{"compound": "triclinic CoRaP2O7", "space_group": "P-1", "method": "r2SCAN+U", "sizes of spin moments (with spin-orbit coupling, Co) [μB]": 2.58}
{"compound": "tetragonal FeTa4Ge", "space_group": "P4/mcc", "method": "r2SCAN", "magnetic moment [μB per atom]": 0.00}
{"compound": "triclinic Be2HgRb2Br6", "space_group": "P-1", "method": "HSE06", "theoretical least direct gap [eV]": 5.13, "theoretical band gap with spin-orbit coupling [eV]": 4.85, "theoretical least direct gap with spin-orbit coupling [eV]": 4.97}
{"compound": "cubic ReTl2Br6", "space_group": "Fm-3m", "method": "r2SCAN+rVV10", "mean spins with what they induce (Re) [μB]": 3}